First-principles data

Crystal	Case	Method	Remark	Mo 3d5/2 binding energy (referenced to the Fermi level, calibrated to one measured line) [eV]	Molybdenum 3d5/2 core-electron binding energy shift (ΔCEBE) from the same level in the substrate [eV]
uncovered (110) face of molybdenum	surface Mo atom (bonded to H and 10 Mo; level with the adsorbate-free surface's top heavy atom) beside intact adsorbed Hf(NEt2)4, adsorbed at a surface density of 0.65 × 10¹⁴ per cm²	PBEsol ΔSCF on r2SCAN+rVV10 geometries	its lab check passed, but had no case like this	227.65	-0.25